DFT results

Within r²SCAN, the XPS O 1s signal of SrZrO₃ (strontium zirconium trioxide) (space group P4/mbm) (reference: IrO2, in space group 136) is found to have an EB referred to the valence-band maximum (VBM) of 527.64 eV, a chemical shift of the core level of -2.36 eV, an initial-state core-level shift of -3.89 eV and a final-state contribution to the core-level shift of 1.54 eV.
La5BiTe4 (space group I4/mmm) was studied in r²SCAN, where its resistivity temperature coefficient α at room temperature equals 0.34 % per K, its volume resistivity at 77 K equals 6.6 μΩ·cm, its electrical resistivity ρ at room temperature of a 8 nm wire oriented along the most favourable of the three axes equals 47 μΩ·cm, its current-weighted electron mean free path at room temperature equals 6.1 nm, its Drude momentum relaxation time at room temperature equals 9.0 fs and its Wiedemann–Franz estimate of κe at room temperature equals 24 W/(m K).
Within r²SCAN, Cd₇MgO₈ (space group P3m1) is found to have a static εr of 10.5.
Within r2SCAN + SOC, holes in Ca₂GeSiN₄ (space group I4̄) is found to have a Seebeck coefficient at 600 K and a carrier concentration of 1e+18 cm⁻³ of 816 μV K⁻¹, a Seebeck coefficient at 600 K and a carrier concentration of 1e+19 cm⁻³ of 618 μV K⁻¹, a Seebeck coefficient at 600 K and a carrier concentration of 1e+20 cm⁻³ of 420 μV K⁻¹ and a Seebeck coefficient at 600 K and a carrier concentration of 1e+21 cm⁻³ of 228 μV K⁻¹.
SnPtS₄ (space group P2/m) was studied in r2SCAN + SOC (remark: The undoped crystal's own electrons and holes change the coefficient by 10 μV/K or more up to 10¹⁸ per cm³ at 900 K, and the second set's often at heavier doping and lower temperature too. Those values hang on the gap, and on giving electrons and holes the same relaxation time. r2SCAN usually makes a gap too narrow. HSE06 gives these bands a gap of 1.82 eV), where its S_undoped(600 K) with DOS scattering equals -221 μV K⁻¹ and its S_undoped(900 K) with DOS scattering equals -94 μV K⁻¹.
Holes in Mg₂BaSi₂O₇ (space group C2/c) was studied in HSE06 + SOC (remark: The holes are so heavy that they may hop rather than move in bands, which the calculation assumes), where its Seebeck coefficient at 900 K and a carrier concentration of 1e+18 cm⁻³ equals 836 μV K⁻¹, its Seebeck coefficient at 900 K and a carrier concentration of 1e+19 cm⁻³ equals 638 μV K⁻¹, its Seebeck coefficient at 900 K and a carrier concentration of 1e+20 cm⁻³ equals 439 μV K⁻¹ and its Seebeck coefficient at 900 K and a carrier concentration of 1e+21 cm⁻³ equals 243 μV K⁻¹.
Within r²SCAN, Nb₂Cu₃O₈ (space group P1̄) (evaluated at temperature T = 600 K) is found to have a cubic anharmonic force as a percentage of the harmonic force at classical thermal displacements of 23, a percentage contribution of four-phonon processes to the scattering of heat-carrying phonons of 12 and a tunnelling contribution as a percentage of thermal conductivity of 18.
Within r²SCAN, orthorhombic calcium bismuth tantalate is found to have a frequency of the highest phonon mode of 902 cm-1, an arithmetic mean of the phonon frequencies of 323 cm-1, a ΘD from the first moment of the phonon DOS of 620 K, a largest frequency gap in the phonon band structure of 10 cm-1, a vibrational energy at 0 K of 60.1 meV/atom and a gravimetric heat capacity at constant volume (298 K) of 0.288 J/(g K).
BaZnV2O7 (space group P21/c) (at 300 K) was studied in r²SCAN, where its intragranular κ_lat along the a axis (grain size 100 nm) equals 1.1 W/(m K), its intragranular κ_lat along the b axis (grain size 100 nm) equals 0.71 W/(m K) and its lattice contribution to the thermal conductivity along c within one grain of size 100 nm equals 0.81 W/(m K).
Within PBEsol on HSE06 bands + SOC, electrons in Ga3AlP4 (space group P-43m) is found to have a drift mobility at room temperature of 270 cm²/(V s), a μw (300 K) of 420 cm²/(V s), a diffusion constant at room temperature of 7.0 cm²/s, a carrier momentum relaxation time τm at room temperature of 64 fs, an acoustic-mode share of the electrical resistance to the nearest 5 per cent of 30 and a transport effective mass at room temperature of 0.41 m₀.
Within r²SCAN, Zr₃O (space group P6₃22) is found to have a pressure coefficient of the highest-frequency mode of 5.9 cm-1/GPa, a Grüneisen parameter of the highest-frequency mode of 1.96, a lowest Grüneisen parameter among modes from 50 cm-1 upward of 0.75 and a K0 of 141 GPa.
BeZnS₂ (space group P4̄m2) was studied in r²SCAN, where its mean longitudinal optical phonon energy equals 55 meV.
Within r²SCAN, HoCuS2 (space group Pnma) (at 300 K) is found to have a median mean free path of heat-carrying phonons of 37 nm, a median speed of heat-carrying phonons of 2.2 km/s and a median τ of heat-carrying phonons of 15 ps.
Within r2SCAN+U, V₄O₇F₅ (space group P1) (evaluated at temperature T = 600 K) is found to have an intragranular κ_lat along the a axis (grain size 100 nm) of 2.0 W/(m K), an intragranular κ_lat along the b axis (grain size 100 nm) of 2.3 W/(m K) and a lattice contribution to the thermal conductivity along c within one grain of size 100 nm of 1.9 W/(m K).
Ag₂CaSrP₂ (space group P3̄m1) was studied in r²SCAN, where its average second-order on-site IFC of Sr atoms equals 68 N/m, its average second-order on-site IFC of Ca atoms equals 62 N/m, its average second-order on-site IFC of Ag atoms equals 79 N/m and its average second-order on-site IFC of P atoms equals 101 N/m.
MgZn2N2 (space group P-3m1) was studied in r²SCAN, where its (∂Eg/∂T)_V at room temperature equals -0.21 meV/K, its explicit (electron-phonon) part of the zero-point shift of Eg equals -152 meV and its explicit electron-phonon contribution to the Eg shift at room temperature (zero-point plus thermal) equals -180 meV.
Within HSE06 + SOC, mobile electrons in Mg₃SeS₂ (space group Cc) is found to have a Seebeck coefficient at 600 K and a carrier concentration of 1e+18 cm⁻³ of -405 μV K⁻¹, a Seebeck coefficient at 600 K and a carrier concentration of 1e+19 cm⁻³ of -215 μV K⁻¹ and a Seebeck coefficient at 600 K and a carrier concentration of 1e+20 cm⁻³ of -85 μV K⁻¹.
Within HSE, MoSc₃O₆ (space group R3̄) is found to have an electronic contribution to the dielectric constant of 4.36, an optical index n of 2.09, a Δn of 0.011, a sub-bandgap reflectance of 0.124 and an electronic contribution to the polarizability of 15.2 Å³ per formula unit.
Within r²SCAN, KSbF4 (space group Pmmn) is found to have a dimensionless Fröhlich coupling strength for electrons of 15.8, a dimensionless Fröhlich hole–phonon coupling constant of 15.2 and a mean longitudinal optical phonon energy of 40 meV.
Ir₅AuS₈ (space group F4̄3m) was studied in r²SCAN, where its average vibrational frequency of the gold atoms equals 69 cm-1, its average vibrational frequency of the iridium atoms equals 131 cm-1 and its average vibrational frequency of the sulfur atoms equals 312 cm-1.
Within r²SCAN, Zr₄Sr₄O₁₁ (space group P1) (remark: signs depend on the cell's orientation) is found to have a piezoelectric stress coefficient e11 of 0.21 C/m², a piezoelectric stress coefficient e12 of 0.29 C/m², a piezoelectric stress coefficient e13 of -0.02 C/m², a piezoelectric stress coefficient e14 of 0.01 C/m², a piezoelectric stress coefficient e15 of -0.29 C/m² and a piezoelectric stress coefficient e16 of 0.32 C/m².
CuLaSe₂ (space group P2₁/c) (evaluated at temperature T = 300 K) was studied in r2SCAN+rVV10, where its κ-weighted median phonon group velocity for transport along the most conductive direction equals 1.6 km/s and its median relaxation time τ of the heat carriers in the direction of maximum thermal conductivity equals 2.3 ps.
InIr₄MgSc₂ (space group P4/mmm) was studied in r²SCAN, where its plasma energy ħω_p along a equals 5.3 eV and its ħω_p,c equals 5.3 eV.
CaLa₂B₁₀O₁₉ (lanthanum calcium borate) (space group C2) was studied in r²SCAN, where its u_rms(Ca) along a at 298 K equals 0.080 angstrom, its Ca rms displacement from equilibrium along b, ⟨u_b²⟩^(1/2), at 298 K equals 0.093 angstrom, its r.m.s. amplitude of thermal vibration of Ca along the c-axis at T = 298 K equals 0.068 angstrom, its u_rms(La) along a at 298 K equals 0.066 angstrom, its La rms displacement from equilibrium along b, ⟨u_b²⟩^(1/2), at 298 K equals 0.070 angstrom and its r.m.s. amplitude of thermal vibration of La along the c-axis at T = 298 K equals 0.067 angstrom.
GaFeNd₃S₇ (space group P6₃) was studied in r²SCAN, where its √⟨u²⟩ per Cartesian component for Nd at 0 K equals 0.038 angstrom, its √⟨u²⟩ per Cartesian component for Fe at 0 K equals 0.052 angstrom, its √⟨u²⟩ per Cartesian component for Ga at 0 K equals 0.043 angstrom and its √⟨u²⟩ per Cartesian component for S at 0 K equals 0.052 angstrom.
Within r²SCAN, Zr₇Ba₂O₁₆ (space group R3̄) (evaluated at temperature T = 300 K) is found to have a 50% quantile of the κL-weighted phonon frequency distribution for a 100 nm grain size of 78 cm-1 and a 90% quantile of the κL-weighted phonon frequency distribution for a 100 nm grain size of 216 cm-1.
Within r2SCAN and r2SCAN+rVV10, ZnIO₄H (space group Cc) is found to have a highest polar LO phonon frequency of 3676 cm-1.
Within r2SCAN+rVV10, CaYCuTe3 (space group P21/m) is found to have a gravimetric heat capacity at constant volume (298 K) of 0.253 J/(g K).
In₃Rb₂ (space group I4/mmm) was studied in r²SCAN, where its √⟨u²⟩ per Cartesian component for Rb at 298 K equals 0.215 angstrom and its √⟨u²⟩ per Cartesian component for In at 298 K equals 0.182 angstrom.
Within r2SCAN+rVV10, Al₅AgSe₈ (space group P4̄2m) (evaluated at temperature T = 600 K) is found to have a median mean free path of heat-carrying phonons of 8.3 nm, a median speed of heat-carrying phonons of 1.7 km/s and a median τ of heat-carrying phonons of 4.6 ps.
MnAlO3 (space group P-1) (at 300 K) was studied in r2SCAN+U, where its cubic anharmonic force as a percentage of the harmonic force at classical thermal displacements equals 13, its percentage contribution of four-phonon processes to the scattering of heat-carrying phonons equals 4 and its tunnelling contribution as a percentage of thermal conductivity equals 2.
Holes in Mg₂CaP₂ (space group P3̄m1) was studied in HSE06 + SOC, where its Seebeck coefficient at 600 K and a carrier concentration of 1e+18 cm⁻³ equals 560 μV K⁻¹, its Seebeck coefficient at 600 K and a carrier concentration of 1e+19 cm⁻³ equals 365 μV K⁻¹, its Seebeck coefficient at 600 K and a carrier concentration of 1e+20 cm⁻³ equals 199 μV K⁻¹ and its Seebeck coefficient at 600 K and a carrier concentration of 1e+21 cm⁻³ equals 90 μV K⁻¹.